DFT results

crystal & space group & system & theory & result \\
\hline
In$_{3}$BiTe$_{4}$(100) slab & No. 139 & 15.6 Å thick layer & HISS & DOS within ~0.2 eV of E$_{F}$ 0.436 states/eV per atom \\
Pd$_{8}$SeS & No. 81 & - & DFT-r2SCAN & cell volume per atom 15.4 Å³/atom \\
GaAl$_{3}$As$_{4}$ & No. 8 & $\mathrm{As_{i}}$[0] defect, 32-atom simulation cell & TASK & total spin moment per cell 1 μ_B; largest local spin magnetic moment μ$_{spin}$ 0.286 μ_B \\
La$_{2}$Pd$_{4}$Sn$_{3}$Ge & No. 21 & $\mathrm{Zn_{Sn}}$ defect (4-fold site), 1 out of 9 & DFT-HSE06 & ΔE$_{sub}$ 0.24 eV \\